DFT results

pyrite-type PtSb2 in Pa-3, electrons
functional: r2SCAN + SOC
remark: The undoped crystal's own electrons and holes change the coefficient by 10 μV/K or more up to 10¹⁹ per cm³ at 300 K, up to 10²⁰ at 600 K and up to 10²⁰ at 900 K, and the second set's often at heavier doping and lower temperature too. Those values, of which some even have their sign reversed, hang on the gap, and on giving electrons and holes the same relaxation time. HSE06 gives these bands a gap of 0.11 eV
maximum S²σ/τ at 300 K: 13 ×10¹⁰ W/(m K² s)
maximum S²σ/τ at 600 K: 41 ×10¹⁰ W/(m K² s)
maximum S²σ/τ at 900 K: 75 ×10¹⁰ W/(m K² s)

BiS6Sc3 in P21/m, monoclinic, at 600 K
functional: r2SCAN
lattice thermal conductivity κL: 1.0 W m-1 K-1
κ_lat without phonon-isotope scattering: 1.0 W m-1 K-1
κph with boundary scattering for 100 nm grains: 0.97 W m-1 K-1
phononic thermal diffusivity: 0.52 mm²/s
constant-volume heat capacity: 1.93 MJ/(m³ K)
heat-capacity-weighted anharmonic linewidth (% of frequency): 7.0